DFT results

* AuBe5-type Ni₅Zr (F4̄3m, no. 216): PBEsol+DMFT maximum PM-phase persistent d-shell moment 0.420 μ_B, largest instantaneous d-shell moment m_inst 1.035 μ_B, quasiparticle mass enhancement 1.943
* hexagonal Nb₄TaHfN₆ (P6̄m2, no. 187): PET-MAD-S 1.6 (machine-learned potential) heat of formation -1.43 eV/atom
* rhombohedral Cs₂FBr (R3̄m, no. 166): GW (G0W0 from r²SCAN) computed E_g (direct) 7.135 eV
* orthorhombic AgNi₅ (Cmmm, no. 65): r²SCAN-L (remark: doubtful: it includes the strain energy of another functional's geometry) heat of formation 0.18 eV/atom
* monoclinic In₃GaAs₂PSb (Cm, no. 8): LDA modulus of rigidity (Hill average) 29.80 GPa, Young's modulus E in the Hill approximation 76.80 GPa, polycrystalline Poisson's ratio ν (Hill average) 0.288, Vickers hardness H_V from an empirical formula 4.500 GPa, isotropic aggregate V_P 4.260 km s⁻¹, S-wave velocity of the polycrystalline material 2.323 km s⁻¹
* monoclinic PtHfSr₂O₆ (C2/m, no. 12): PBEsol heat of formation -2.53 eV/atom
* tetragonal SnTi₂Mg (P4/mmm, no. 123): PBEsol Debye temperature from elastic constants 411.6 K
* trigonal CdBa₂H₆ (P3̄m1, no. 164): PBEsol lowest optical phonon frequency at Γ (imaginary shown as negative) 82.83 cm⁻¹
* BeZn3Te4 (I-42m), +1% biaxial strain in the (001) plane: r2SCAN (remark: without LO-TO splitting) highest Γ-point phonon frequency 420 cm⁻¹
* monoclinic Ga₃InAs₃Sb (Pm, no. 6): HSE06 (remark: without LO-TO splitting) highest Γ-point phonon frequency 251 cm⁻¹
* trigonal AlGa₂P₃ (P3m1, no. 156), under biaxial strain of +1% in the (0001) plane: CHGNet 0.3.0 (machine-learned potential) atomic volume 21.0 A^3/atom
* Na2ScSbSe4 (P2/m): r2SCAN (remark: doubtful) conduction-band effective mass 0.35 m_0
* tetragonal CrMo₄ (I4/m, no. 87): SevenNet-l3i5 (machine-learned potential) atomic volume 15.1 A^3/atom
* KAuC2 (P4/mmm): r2SCAN unit-cell edge length a 4.252 Å, unit-cell edge length c 5.193 Å, D_calc 4.600 g/cm^3, mean NN distance 1.881 Å, average distance d_avg from K to the 8 nearest atoms 3.070 Å
* galena (lead sulfide) (Fm3̄m, no. 225), under biaxial strain of +1% in the (111) plane: r2SCAN computed VBM–CBM gap 0.59 eV; vs observed: unstrained PbS (Fm-3m): band gap 0.41 eV (direct)
* orthorhombic TiHfSi (Ima2, no. 46): BEEF-vdW DOS near E_F (about ±0.2 eV) 0.487 states/eV per atom
* hexagonal ordered ScTe₀.₅S₀.₅ (P6₃/mmc, no. 194), under biaxial strain of -2.4% in the (0001) plane: MACE-MPA-0 (machine-learned potential) E(ε) − E(0) 11.16 meV per atom, average of the two in-plane principal stresses (tension taken as positive) -3.696 GPa
* orthorhombic lutetium oxide (Lu₂O₃) (Pbcn, no. 60): r2SCAN D_calc 10.05 g/cm^3, mean NN distance 2.182 Å, unit-cell edge length a 8.138 Å, length of lattice vector b 5.619 Å, unit-cell edge length c 5.750 Å, Lu-site bond length averaged over the 6 nearest neighbours 2.244 Å; vs observed: Lu2O3 (Mn2O3 type, Ia-3): density 9.423 g/cm³ (293 K, X-ray)
* rhombohedral HgBe₃S₃Se (R3m, no. 160): PBEsol computed E_g (direct) 0.300 eV
* β-Si3N4 (P63/m): HSE06+BSE BSE refractive index at 589 nm 2.144; vs observed: refractive index 2.05 (β, at 589 nm, least principal value)
* NiPtF6 (R-3), -0.75% biaxial strain in the (10-10) plane: B1WC computed VBM–CBM gap 3.71 eV
* rhombohedral zinc silicon nitride (ZnSiN₂) (R3m, no. 160): LDA conduction-band effective mass 0.26 m_0
* monoclinic GaAlTe₃ (Cc, no. 9), under biaxial strain of -1% in the (100) plane: HSE12s lowest optical phonon frequency at Γ (imaginary shown as negative) 38.49 cm⁻¹
* rhombohedral ZnCdMgO₃ (R3m, no. 160): r2SCAN lowest optical phonon frequency at Γ (imaginary shown as negative) 54.54 cm⁻¹
* monoclinic BaSiP₂O₈ (C2/m, no. 12), under uniaxial strain of -1% in the [010] direction: PET-OMAD-S+D3(BJ) (machine-learned potential) E(ε) − E(0) 0.960 meV per atom, uniaxial stress σ (positive in tension) -2.503 GPa
* monoclinic InCuCd₂Se₄ (Cm, no. 8): HSE12s atomic volume 27.0 A^3/atom
* Nb3Sc2Zn (P4/mmm): HSE06 heat of formation 0.11 eV/atom
* orthorhombic Sn₃Si₂Ge (Imm2, no. 44), under biaxial strain of -0.5% in the (001) plane: GFN1-xTB (tight binding) (remark: without LO-TO splitting) highest Γ-point phonon frequency 396 cm⁻¹
* rhombohedral calcium iodide (CaI₂) (R3̄m, no. 166): vdW-DF3-opt1 atomic volume 39.0 A^3/atom
* monoclinic BiScO₃ (Cc, no. 9): r2SCAN lowest optical phonon frequency at Γ (imaginary shown as negative) 49.24 cm⁻¹, one-third of the trace of the high-frequency dielectric tensor 5.265, directionally averaged long-wavelength refractive index 2.295
* hexagonal AlAgZr (P6̄m2, no. 187): AM05 (remark: without LO-TO splitting) highest Γ-point phonon frequency 315 cm⁻¹
* cubic Pt₂YMg (Fm3̄m, no. 225): PET-MAD-S 1.6 (machine-learned potential) (remark: without LO-TO splitting) highest Γ-point phonon frequency 230 cm⁻¹